Cr at a Σ = 13 (431)[-111] symmetric tilt GB in body-centred cubic Mo, substituted for Mo where the boundary is most open, one solute atom per 1.01 nm² of grain boundary by DFT (r2SCAN) (remark: this method missed its lab check) → E_seg relative to a substitutional site in bulk Mo (negative if bound) 0.11 eV
Ni at the coincidence interface of Mo(110) with Ti(0001), substituting on the most compressed Mo site, one solute atom per 1.05 nm², matched at 15:14 surface cells, rotated by 0.4°, Ti strained by 1.4% and -0.6% by DFT (r2SCAN) (remark: not checked against measurements; an idealized interface, with no sites tried inside the Ti; the partner has distorted; may depend strongly on the coverage) → E_seg relative to a substitutional site in bulk Mo (negative if bound) 0.08 eV
Mg segregated to the coincidence interface between Mo(110) and N-terminated wurtzite AlN(000-1), solute on the most compressed Mo site, one per 0.84 nm², 6:5 cell match, 19.5° rotation, AlN strain 1.4% and -0.6% by DFT (r2SCAN) (remark: not checked against measurements; an idealized interface, with no sites tried inside the AlN) → E_seg relative to a substitutional site in bulk Mo (negative if bound) -1.13 eV
Fe at the coincidence interface of Mo(110) with Ti-terminated TiN(111), one solute atom per 0.98 nm², matched at 14:13 surface cells, rotated by 0.8°, TiN strained by 0.2% and -2.7% by RPBE (remark: not checked against measurements; an idealized interface, with no sites tried inside the TiN) → segregation energy at the most stable site, relative to a substitutional site in bulk Mo (negative = favorable segregation) -0.17 eV
Pd impurity at the Mo(110)/bcc-Ta(110) coincidence-site-lattice interface, interfacial solute density of one atom per 0.63 nm², 9:8 surface cells in coincidence at 19.5°, tantalum layer strained by 1.1% and 1.1% by RPBE (remark: not checked against measurements; an idealized interface, with no sites tried inside the Ta; an atom of the conductor has entered the other material) → segregation energy at the most stable site, relative to a substitutional site in bulk Mo (negative = favorable segregation) -1.04 eV
Pd at the coincidence interface of Mo(110) with O-terminated α-quartz SiO2(0001), most stable interstitial site, one solute atom per 1.19 nm², matched at 17:6 surface cells, rotated by 4.7°, SiO2 strained by -0.9% and -4.3% by DFT (r2SCAN) (remark: not checked against measurements; an idealized interface, with no sites tried inside the SiO2; the partner has distorted) → E_seg relative to a substitutional site in bulk Mo (negative if bound) -1.71 eV
interfacial V in the Mo(110)/Si3N4(0001) coincidence interface (beta polymorph of Si3N4), substitutional solute on the Mo sublattice at 1.0 Å from the interfacial plane, 1.05 nm² per solute, 15:2 supercell matching, rotation 19.5°, in-plane strain in Si3N4 of 3.6% and 1.5% by DFT (r2SCAN) (remark: not checked against measurements; an idealized interface, with no sites tried inside the Si3N4) → E_seg relative to a substitutional site in bulk Mo (negative if bound) -0.11 eV
Co impurity at the coincidence interface of (110)-oriented Mo and (0001)-oriented Ru, interfacial solute density of one atom per 1.05 nm², 15:16 surface cells in coincidence at 24.7°, ruthenium layer strained by 3% and 0.9% by RPBE (remark: not checked against measurements; an idealized interface, with no sites tried inside the Ru) → segregation energy at the most stable site, relative to a substitutional site in bulk Mo (negative = favorable segregation) -0.50 eV
Hf at the coincidence interface of Mo(110) with Ta-terminated WC-type TaN(0001), substituting on the most open Mo site, one solute atom per 1.05 nm², matched at 15:14 surface cells, rotated by 0.4°, TaN strained by 1.4% and -0.7% by DFT (r2SCAN) (remark: not checked against measurements; an idealized interface, with no sites tried inside the TaN) → E_seg relative to a substitutional site in bulk Mo (negative if bound) 0.16 eV